DFT results

Crystal	Space group	System	Functional	Remark	Result	experimental value
lead bismuth oxide PbBi2O6	P-31m	-	r²SCAN	-	harmonic mean of the directional hole effective masses 0.615 m₀	-
ordered PbS0.2Se0.8	Immm	-	MGGAC	doubtful	harmonic mean of the directional hole effective masses 0.152 m₀	-
ordered In0.625Ga0.375S	P3m1	-	LDA	-	harmonic mean of the directional hole effective masses 0.616 m₀	-
Ca2CdSeO6	Fm-3m	-	BEEF-vdW	-	harmonic mean of the directional hole effective masses 1.318 m₀	-
monoclinic diarsenic tritelluride	-	-	rev-vdW-DF2	-	harmonic mean of the directional hole effective masses 0.132 m₀	hole mass = 0.5 m_e
ordered Ga0.5In0.5P0.625As0.375	Pmm2	-	GAM	-	harmonic mean of the directional hole effective masses 0.116 m₀	-
fcc argon	Fm-3m	at a pressure of 6 GPa	vdW-DF3-opt2	doubtful	harmonic mean of the directional hole effective masses 1.373 m₀	-
zinc gallium tin nitride ZnGa2SnN4	Pm	-	PBEsol	doubtful: the gap is so narrow that the bands may be inverted	harmonic mean of the directional hole effective masses 0.179 m₀	-
LiBa2O6I	Fm-3m	-	BEEF-vdW	doubtful	harmonic mean of the directional hole effective masses 1.687 m₀	-
MgSnP2O8	C2/m	-	r²SCAN-L	doubtful	harmonic mean of the directional hole effective masses 2.120 m₀	-
ordered Hg0.25Mg0.75Se0.75Te0.25	P3m1	-	PBEsol	-	harmonic mean of the directional hole effective masses 0.209 m₀; G_VRH 13.31 GPa; E_Hill 36.29 GPa; elastic stiffness c11 65.81 GPa; elastic stiffness c12 38.98 GPa	-
C12H9NOS2	P21/c	at a pressure of 2 GPa	LDA	-	harmonic mean of the directional hole effective masses 1.555 m₀	-